Simulation summary

According to r²SCAN+rVV10, PbZrO3 (001) (distorted by relaxation) on a Rh (100) substrate (remark: it rests on a soft mode; an idealized interface; this method failed its lab check) has an inverse interfacial capacitance density including ionic relaxation of 0.4 m²/F and an interface contribution to EOT (relaxed ions) of 0.1 angstrom.
According to r²SCAN+rVV10, SiO2 (001) (I-42d) on a Cu (100) substrate (remark: an idealized interface; this method failed its lab check) has an inverse interfacial capacitance density including ionic relaxation of -3.8 m²/F and an interface contribution to EOT (relaxed ions) of -1.3 angstrom.
At the r²SCAN+rVV10 level, c-BN (110) on a WN (0001) substrate (remark: an idealized interface; this method failed its lab check) shows an inverse interfacial capacitance density including ionic relaxation of -1.0 m²/F and an interface contribution to EOT (relaxed ions) of -0.3 angstrom.
At the r²SCAN+rVV10 level, MgO (100) on a Cu (111) substrate (remark: an idealized interface; this method failed its lab check) shows an inverse interfacial capacitance density including ionic relaxation of -2.1 m²/F and an interface contribution to EOT (relaxed ions) of -0.7 angstrom.
At the r²SCAN+rVV10 level, triclinic HfZrO4 (001) on a Nb (100) substrate (remark: an idealized interface; this method failed its lab check) shows an inverse interfacial capacitance density including ionic relaxation of -1.4 m²/F and an interface contribution to EOT (relaxed ions) of -0.5 angstrom.
At the r²SCAN+rVV10 level, P21/c HfO2(10-1) on P4/mmm TiAl(101) (remark: an idealized interface; this method failed its lab check) shows an inverse interfacial capacitance density including ionic relaxation of -0.6 m²/F and an interface contribution to EOT (relaxed ions) of -0.2 angstrom.
According to r²SCAN+rVV10, SiO2 (001) (I-42d) (distorted by relaxation) on a Ta (100) substrate (remark: an idealized interface; this method failed its lab check) has an inverse interfacial capacitance density including ionic relaxation of -2.7 m²/F and an interface contribution to EOT (relaxed ions) of -0.9 angstrom.
At the r²SCAN+rVV10 level, LaYO3 (100) on an Ag (110) substrate (remark: an idealized interface; this method failed its lab check) shows an inverse interfacial capacitance density including ionic relaxation of 1.3 m²/F and an interface contribution to EOT (relaxed ions) of 0.4 angstrom.